Computed values

DFT (LDA) gives the (111) surface of antifluorite Ir2P (12.9 Å thick) a mean density of states in a window of roughly ±0.2 eV centred on E_F of 0.426 states/eV per atom.
PET-MAD-S 1.6 (machine-learned potential) gives the Tl_K defect in K2WCl6 (Fm-3m) (1/8 substitution) a substitutional energy of 2.1 eV.
DFT-PBE gives the (11-20) surface of α-Bi (9.2 Å thick) a surface energy of 0.3 J/m². Measurements on Bi (phase not stated) find a mean surface energy of 0.55 J/m² (523 K).
revPBE+D3(BJ) gives the (001) surface of rutile SnO2 (P42/mnm) (6.4 Å thick) a surface energy of 2.0 J/m².
DFT-r2SCAN predicts that the (001) surface of rock salt HfN (9.0 Å thick) has a mean density of states in a window of roughly ±0.2 eV centred on E_F of 0.444 states/eV per atom.
DFT-PBEsol predicts that the neutral Hf_Ti defect in Hf2Zr2TiN5 (R3m) (pure-element reservoirs, 40-atom supercell) has a defect formation energy of -0.1 eV.
DFT-r2SCAN predicts that the neutral V_Au defect (site 1 of 2) in PdAu3 (I4/mmm) (supercell size: 32 atoms) has a mean density of states in a window of roughly ±0.4 eV centred on E_F of 0.311 states/eV per atom.
DFT-PBEsol predicts that CsO (Immm) has a low-frequency dielectric constant of 8.
PBE+D3(BJ) predicts that the (0001) surface of alpha-quartz GeO2 (9.6 Å thick) has an ionization energy of 8.2 eV.
DFT-PBEsol predicts that Mg2Ge3O8 (C2/m) has an average electron effective mass of 0.33 mₑ.
DFT (LDA) predicts that a free-standing 2D crystal of W2Se3S (Cm) (2L) (remark: doubtful) has an ionization energy of 4.9 eV.
PBE0+D3(BJ)-ATM predicts that VHfZrNbO8 (I-4) has a calculated E_g of 3.3 eV.
DFT (LDA) predicts that the (10-10) surface of LiMg2 (R32) (4.7 Å thick) (remark: doubtful: it includes the strain energy of another functional's geometry) has a surface energy of 0.8 J/m².
r²SCAN+rVV10 predicts that a sheet of CdCl2 (P-4m2) (2 layers) has an EA of 4.3 eV.
DFT-PBEsol gives Hf3TiO8 (Immm) a hole eff. mass (directional harmonic avg.) of 1.966 mₑ.
DFT-HSE06 gives a sheet of Bi4Se3Te3 (P2/m) (1 layer) an EA of 4.5 eV.